Simulation summary

Compound	Symmetry	System	Functional	Remark	Result
AgAu7	Fm-3m	-	r²SCAN+D3(BJ)	-	electronic density of states near the Fermi level (within about 0.4 eV) 0.270 states/eV per atom
1T-TiSe2	P-3m1	neutral missing selenium atom (VSe), 27-atom cell	vdW-DF-cx	-	electronic density of states near the Fermi level (within about 0.4 eV) 0.401 states/eV per atom
C15 LaRu2	Fd-3m	neutral Ru-on-La antisite, 24-atom cell	revPBE	-	electronic density of states near the Fermi level (within about 0.4 eV) 1.395 states/eV per atom
Ti4V3MoN4	Pmm2	S substituting for N (site 2 of 4), 12.5% S	AM05	-	electronic density of states near the Fermi level (within about 0.4 eV) 0.757 states/eV per atom
Pt3NiGeSi3	Pm	-	vdW-DF-cx	-	electronic density of states near the Fermi level (within about 0.4 eV) 0.295 states/eV per atom
rutile RuO2	-	-	DFT (PBEsol)	-	electronic density of states near the Fermi level (within about 0.4 eV) 0.642 states/eV per atom
CsCl-type ZrRu	-	tungsten replacing zirconium (WZr), 1 in 16	BLYP	-	electronic density of states near the Fermi level (within about 0.4 eV) 0.509 states/eV per atom
ordered Zr0.4Ti0.6N	R-3m	oxygen replacing nitrogen (ON) (next to 6 Ti), 5% O	DFT (PBEsol)	-	electronic density of states near the Fermi level (within about 0.4 eV) 0.377 states/eV per atom
KSb2	Fd-3m	neutral missing potassium atom (VK), 24-atom cell	r²SCAN+rVV10	doubtful: the k-mesh, or the interpolation on it, may be too coarse	electronic density of states near the Fermi level (within about 0.4 eV) 0.257 states/eV per atom
ordered Hf0.5Ti0.5Si2	F222	tungsten replacing hafnium (WHf), 1 in 6	DFT (PBEsol)	-	electronic density of states near the Fermi level (within about 0.4 eV) 0.318 states/eV per atom
ordered Si0.5Sn0.5	Cm	neutral missing tin atom (VSn) (site 2 of 5), 30-atom cell	DFT (PBEsol)	-	electronic density of states near the Fermi level (within about 0.4 eV) 0.241 states/eV per atom
Fe2PtNi9	P4/mmm	Cu substituting for Ni (site 1 of 4), 5.56% Cu	PW91	-	electronic density of states near the Fermi level (within about 0.4 eV) 1.038 states/eV per atom; spin polarization around the Fermi energy -48.36 %; total spin magnetic moment of the cell 21.58 Bohr magnetons; highest spin magnetic moment among all atomic sites 2.830 Bohr magnetons
TaGe2	P3212	aluminum replacing germanium (AlGe), 1 in 18	DFT (PBEsol)	-	electronic density of states near the Fermi level (within about 0.4 eV) 0.317 states/eV per atom
PbCdTe2	R-3m	neutral Pb-on-Cd antisite, 28-atom cell	AM05	doubtful	electronic density of states near the Fermi level (within about 0.4 eV) 0.123 states/eV per atom
KLaIrO4	I4mm	nitrogen replacing oxygen (NO) (next to 1 Ir), 25% N	DFT (PBE)	doubtful	electronic density of states near the Fermi level (within about 0.4 eV) 0.789 states/eV per atom
FeB	Cmcm	chromium replacing iron (CrFe), 12.5% Cr	DFT (PBEsol)	-	electronic density of states near the Fermi level (within about 0.4 eV) 0.746 states/eV per atom; spin polarization around the Fermi energy -33.81 %; total spin magnetic moment of the cell 9.615 Bohr magnetons; highest spin magnetic moment among all atomic sites 1.382 Bohr magnetons
Si2CGe	R3m	neutral germanium-on-silicon antisite defect (GeSi) (site 3 of 4), 32-atom cell	PBE+D3	-	electronic density of states near the Fermi level (within about 0.4 eV) 0.158 states/eV per atom
HfReS2Te2	Imm2	-	DFT (PBE)	-	electronic density of states near the Fermi level (within about 0.4 eV) 0.469 states/eV per atom
NbSiAs	P4/nmm	bismuth replacing arsenic (BiAs), 1 in 8	r2SCAN meta-GGA	-	electronic density of states near the Fermi level (within about 0.4 eV) 0.232 states/eV per atom
ordered NbPSe0.75S0.25	C2	-	r2SCAN meta-GGA	-	electronic density of states near the Fermi level (within about 0.4 eV) 0.446 states/eV per atom
Zr4CN3	R-3m	hafnium replacing zirconium (HfZr) (next to 6 N), 25% Hf	DFT (PBEsol)	-	electronic density of states near the Fermi level (within about 0.4 eV) 0.299 states/eV per atom
Sn2SiGe3	P3m1	-	DFT (PBE)	-	electronic density of states near the Fermi level (within about 0.4 eV) 0.087 states/eV per atom
TaW3GeSi7	Cm	neutral W vacancy (site 2 of 3), 36-atom cell	DFT (PBE)	-	electronic density of states near the Fermi level (within about 0.4 eV) 0.231 states/eV per atom
Ta5NbN3	Cm	neutral Ta interstitial, 27-atom cell	LAK	-	electronic density of states near the Fermi level (within about 0.4 eV) 0.377 states/eV per atom